Computed values

Calculations on a neutral Co-on-Sn antisite (next to 2 Ag, 1 Au, 3 Co and 3 Sn) in Co2AuAgSn4 (P2/m) (32-atom cell, from the pure elements) with DFT-r2SCAN (remark: doubtful: the cells may be in different spin or electronic states, so their differences needn't come from the stated change) yield a formation enthalpy of 1.34 eV.

Calculations on a thin film exposing the (100) face of SrPdAuAs2 (thickness t ≈ 9 Å (ordered-cell indices), Ag substitution at the outermost Au sites) with HISS+SOC yield a vacuum work function of 4.15 eV.

With DFT-PBEsol, we obtain for SrGaSiH (P3m1) a theoretical Eg^dir of 1.055 eV.

Calculations on a two-dimensional structure of HfV2SnS8 (Pm, monoclinic) (2-layer) with r2SCAN+D3(BJ) yield a cleaving energy of 0.39 J/m².